Mg31NiO32 (R-3m, No. 166) was studied in r²SCAN+U, where its formation energy equals -2.99 eV atom⁻¹.

perovskite YGaO3 (Pnma, No. 62) was studied in r2SCAN, where its formation energy equals -3.00 eV atom⁻¹.

Within r²SCAN+rVV10, LiIn3AlP3TeS (Imm2, No. 44) is found to have a formation energy of -0.64 eV atom⁻¹.

Within r2SCAN, Lu3MgCu4Sn4 (P-43m, No. 215) is found to have a formation energy of -0.49 eV atom⁻¹.